Calculated properties

Task: estimate the HSE06 result for the (100) face of La5IrGa2 [Pbam] (11.9 Å thin film).
Answer: density of electronic states g(E) within roughly 0.2 eV on either side of the Fermi level 0.762 states/eV per atom

Task: estimate the rVV10+SOC result for UNI [P4/nmm] (remark: doubtful).
Answer: density of electronic states g(E) within roughly 0.2 eV on either side of the Fermi level 0.981 states/eV per atom

Q: What does PBEsol give for the (11-20) face of NiAgCu2 [R3m] (5.2 Å thin film)?
A: The density of electronic states g(E) within roughly 0.2 eV on either side of the Fermi level is 0.755 states/eV per atom, the spin polarisation in the vicinity of the Fermi level is -41.88 % and the max. atomic spin moment m_s is 0.437 μB.

Task: estimate the PBEsol result for HfPt8 [I4/mmm].
Answer: density of electronic states g(E) within roughly 0.2 eV on either side of the Fermi level 0.908 states/eV per atom, Hill-averaged shear modulus G_H 97.12 GPa, Young's modulus E in the Hill approximation 260.3 GPa, elastic stiffness coefficient c11 415.1 GPa, elastic stiffness coefficient c12 173.1 GPa and elastic stiffness coefficient c13 225.6 GPa